Formula, Space group, Method, Interband contribution to ε_2 at 0.5 eV, Interband contribution to ε_2 at 0.75 eV, Interband contribution to ε_2 at 1 eV, Interband contribution to ε_2 at 1.25 eV, Interband contribution to ε_2 at 1.5 eV, Interband contribution to ε_2 at 2 eV
V2Al5Ge5, "Cmcm, #63", r²SCAN, 57, 38, 36, 31, 26, 28